We ran HSEsol on a neutral vacant Ca site (VCa) (site 3 of 3) in BaCa6Mg2 (No. 123) (36-atom cell) and found that its density of states within about 0.4 eV of the Fermi level is 0.944 states/eV per atom. When In2HfO5 (No. 63) is calculated with GGA-PBEsol, the transverse speed of sound in a polycrystal is 2.683 km/s and the elastic Debye temperature is 370.5 K. When substitutional Pd on the Ni site (PdNi) (site 2 of 2) in TiNi3Si8 (No. 166) (1 in 12) is calculated with GGA-PBEsol, the substitution energy is 0.74 eV. When a (10-10)-oriented Ca3ZnAl3Ge2 surface (No. 189) (12.1 Å film) is calculated with r²SCAN, the work function is 2.78 eV. When an atomically thin sheet of MoTlOI4 (No. 5) (3 layers) is calculated with rVV10 (remark: not the ground state), the work function is 5.40 eV. When W substituting for Ta in Ba2CoTaO6 (Fm-3m) (1 in 4) is calculated with HSE, the net spin moment of the cell is 11 μB and the largest spin moment on one atom is 3.182 μB. We ran r2SCAN-L on a neutral Pd-on-Pt antisite (PdPt) (3-fold site) in Pt2Pd4GeSi2 (No. 1) (27-atom cell, from the pure elements) (remark: doubtful: it includes the strain energy of another functional's geometry) and found that its formation energy is -0.16 eV. We ran LDA on a neutral vacant Se site (VSe) (next to 2 Cd and 2 Zn) in CdZn4Se2Te3 (No. 8) (30-atom cell, from the pure elements) (remark: doubtful: it includes the strain energy of another functional's geometry) and found that its formation energy is 3.14 eV. We ran HSE03 on N substituting for S (site 1 of 2) in 4Hb-TaS2 (P63/mmc) (1 in 24) and found that its density of states within about 0.4 eV of the Fermi level is 0.458 states/eV per atom. We ran TM on Pb substituting for In in Fr2ScInBr6 (Fm-3m) (1 in 4) (remark: doubtful: it includes the strain energy of another functional's geometry) and found that its substitution energy is 1.04 eV. When SrAgIn (P-62m) is calculated with r²SCAN, the formation energy is -0.42 eV per atom. We ran PET-MAD-S 1.6+D3(BJ) (machine-learned potential) on HgVO3 (No. 2) and found that its volume is 14.1 Å³ per atom. We ran r²SCAN on a neutral Sc vacancy in ScHfZn2 (P4/mmm) (32-atom cell) and found that its density of states within about 0.4 eV of the Fermi level is 0.715 states/eV per atom. When a neutral vacant F site (VF) (site 1 of 2) in NbS2F2 (No. 2) (30-atom cell) is calculated with r2SCAN+D3(BJ), the mean outward shift of the defect site's first shell of neighbours is -0.048 Å and the largest shift of a host atom is 0.691 Å. When a neutral Hf interstitial (Hf_i) in Hf2Mo2C3 (No. 2) (35-atom cell, from the pure elements) is calculated with r2SCAN+SOC (remark: doubtful: it includes the strain energy of another functional's geometry), the formation energy is 6.85 eV. When a neutral S-on-Sn antisite (SSn) (site 2 of 2) in Ti2Sn3S10 (No. 164) (45-atom cell) is calculated with HSE06+D3(BJ), the calculated widest gap near the Fermi level is 1.144 eV and the calculated gap between filled and empty levels is 1.144 eV.